Simulation summary

1. Ca5Pt2 (R-3m): DFT-r2SCAN average volume per atom 34.1 A^3/atom
2. B9C3N8 (P-4m2): DFT-r2SCAN average volume per atom 5.9 A^3/atom
3. orthorhombic HfAlSi (Cmcm): DFT-r2SCAN average volume per atom 16.9 A^3/atom
4. triclinic GdBi₁₆ScAs₆Te₁₈ (P1): r2SCAN+rVV10 average volume per atom 32.8 A^3/atom